Calculated properties

beta-trisilicon tetranitride, interstitial silver, N↑ − N↓ equivalent to 0 μB at q = -1 and 1 μB at q = -2 by DD-r2SCAN + one-dimensional multiphonon theory with HSE06 coupling (remark: one charge is never the lowest (negative U); from an extrapolated curve; such values missed their lab check badly, and real capture can be far faster) -> direct MPE electron capture cross section at 300 K (initial charge -1) 1e-23 cm²
InGaZnO4 (amorphous), O atom (bonded to 1 Ga and 2 Zn at 1.81 to 1.97 Å), quenched structure 8, no defects by r2SCAN with semicore states (remark: such values missed their lab check; a learned potential made the glass) -> ¹⁷O quadrupolar coupling constant C_Q 6.32 MHz
the gas-phase reaction Mg(acac)2(NMe3) → Mg(acac)2 + NMe3, acac: acetylacetonato by a collision-limit estimate on ωB97M(2)//PBE0-D3(BJ) (remark: not checked against measurements) -> maximum possible log10 k∞ at 200 °C, k∞ in s⁻¹ 10.6, maximum possible log10 k∞ at 300 °C, k∞ in s⁻¹ 11.9, maximum possible log10 k∞ at 400 °C, k∞ in s⁻¹ 12.8
OH-terminated amorphous SiO2 (4.1 OH nm⁻²), reaction O-H* + Hf(NEtMe)4 → O-Hf(NEtMe)3* + HNEtMe (Hf(NEtMe)4 = tetrakis(ethylmethylamido)hafnium) at a full inhibitor layer of acetic acid (bound by AcOH + OH* → C2H3O2* + H2O; 3.4 per nm²), in-plane cell area 1.45 nm², pressure of the gas 10 Pa by transition-state theory on optB88-vdW//r2SCAN+rVV10 (remark: not checked against measurements; from a constrained structure, not a true saddle; one patch of a glass that a learned potential made; the slab has a lower form; with estimated vibrations) -> Arrhenius activation energy at 250 °C, relative to the adsorbed state 0.57 eV, log10 of the forward rate constant from the adsorbed state (s⁻¹) at 250 °C 7.6, log10 of the rate constant of the reverse reaction in s⁻¹ at 250 °C 4.8, log10 γ (γ = reaction probability per collision) at 250 °C -5.8
Os (hcp) bicrystal with a (11-21) symmetric tilt boundary, rotation axis [1-100] by DFT-PBEsol (remark: the same calculation in r2SCAN missed its lab check) -> grain boundary formation energy 1.322 J/m²
clean GaAs(001) β2(2×4), reaction Al(CH3)3(g) → Al(CH3)2* + CH3* (dissociative adsorption; Al(CH3)2 goes to the As atom and CH3 to the Ga atom) at a threefold atom at the trench's edge and the dimer atom that it bears (bare Ga and bare As), 2.55 nm² surface cell by r2SCAN+rVV10 (remark: this method missed its lab check on barriers; no saddle was found; the barrier from the intact adsorbed state is unknown) -> activation energy relative to the initial point of the path 0.00 eV
loss of one O atom from adsorbed MoOCl4 to the Mo(110) surface, leaving MoCl4* and O*, at an oxygen precoverage of 10.7 atoms per nm², surface cell area 1.12 nm² by harmonic transition-state theory on RPBE//rev-vdW-DF2 (remark: the layer rearranges into a higher form than its reference, and a lower one may exist; a pose with a barely broken bond is lower; an adsorbed state may be short-lived; it may split as it lands; the layer has a lower arrangement that the search missed; the barrier may be far too high, as the path may not begin at the reactant's lowest pose; may be too fast, as any rise to the separated fragments isn't counted) -> log10(k1/s⁻¹), forward step, T = 200 °C 0.8, log10(k1/s⁻¹), forward step, T = 300 °C 2.8, log10(k1/s⁻¹), forward step, T = 400 °C 4.1
gaseous CH2F2 by PBE0-D3(BJ) -> magnitude of the electric dipole moment, μ 1.89 D, HOMO eigenvalue -9.94 eV, calculated HOMO-LUMO gap 9.86 eV, vibrational zero-point energy 86.3 kJ/mol, Sm° (T = 298 K) 246 J/(mol K)